Simulation summary

[PBEsol] Fe₇Rh (R3̄m, No. 166), neutral vacancy on the Fe sublattice (V_Fe) (next to 13 Fe and 1 Rh), Fe-rich environment, 32 atoms per supercell: defect formation energy = 2.23 eV
[r2SCAN] MnCoPt₆ (P4/mmm, No. 123), neutral vacancy on the Pt sublattice (V_Pt) (next to 4 Mn and 8 Pt), 32-atom supercell, referenced to the pure elements (remark: not the ground state): defect formation energy = 1.67 eV
[MACE-MPA-0 (machine-learned potential)] Ga₃Al₅As₈ (Pm, No. 6), neutral As antisite on the Ga site (As_Ga) (site 2 of 3), 64-atom supercell, referenced to the pure elements: defect formation energy = 1.53 eV
[r2SCAN] Ba2YAuO6 (Fm-3m), neutral Y-on-Au antisite, 40-atom cell, from the pure elements: defect formation energy = -5.34 eV
[PET-MAD-S 1.6 (machine-learned potential)] Y₂Pd₄GaSn₃ (P4̄m2, No. 115), neutral vacancy on the Pd sublattice (V_Pd) (site 3 of 3), 30-atom supercell, referenced to the pure elements: defect formation energy = 0.92 eV
[PBEsol+SOC] MgPtAs (F4̄3m, No. 216), neutral vacancy on the Mg sublattice (V_Mg), 48-atom supercell, referenced to the pure elements (remark: doubtful: it includes the strain energy of another functional's geometry): defect formation energy = 1.11 eV
[PET-OMAD-S (machine-learned potential)] Pb₃S₂Se (Cm, No. 8), neutral S antisite on the Pb site (S_Pb) (site 6 of 6), 36-atom supercell, referenced to the pure elements: defect formation energy = 1.99 eV
[r2SCAN+rVV10] TiMo₃Se₂Te₆ (P3m1, No. 156), neutral vacancy on the Mo sublattice (V_Mo) (site 3 of 3), 36-atom supercell, referenced to the pure elements: defect formation energy = 3.75 eV